HSE gives rock-salt TaC (Fm-3m, no. 225) (-2.4% biaxial strain in the (111) plane) a density of states within about 0.2 eV of the Fermi energy of 0.247 states/eV per atom, an average vF of 11.94 10⁵ m/s, a ΔE vs. the undeformed cell of 28.56 meV atom⁻¹ and an average in-plane stress (tensile positive) of -17.89 GPa. TPSS gives RuCu3Ga5 (I-4m2, no. 119) (at 10 GPa) (remark: doubtful) a density of states within about 0.2 eV of the Fermi energy of 0.407 states/eV per atom. HSE predicts that ScHfIrCo (F-43m, no. 216) has a density of states within about 0.2 eV of the Fermi energy of 0.213 states/eV per atom, a spin polarization P close to the Fermi level of 64.48 % and a largest atomic spin magnetic moment of 1.667 Bohr magnetons. GGA-PBEsol predicts that Zr4PtCu (I422, no. 97) (+1% biaxial strain in the (100) plane) has a density of states within about 0.2 eV of the Fermi energy of 1.075 states/eV per atom, a ΔE vs. the undeformed cell of 1.726 meV atom⁻¹ and an average in-plane stress (tensile positive) of 1.431 GPa.